Computed values

monoclinic zirconia (P2₁/c, no. 14), Ga-for-Zr substitution (Ga_Zr), charge +2, spin 3/2, about C1 symmetry, nucleus: Zr with 7 O at 2.02 to 2.29 Å, 2.29 Å from the atom with the most spin / HSE06 hybrid DFT (remark: a lower, rearranged state exists; the isotropic part is numerically unsure by about 3 MHz; the isotropic part lacks core polarization) / ⁹¹Zr hyperfine interaction tensor eigenvalue closest to zero: 5.52 MHz / intermediate-magnitude principal value of the ⁹¹Zr hyperfine tensor: 6.21 MHz / largest-magnitude principal value of the ⁹¹Zr hyperfine tensor: 6.66 MHz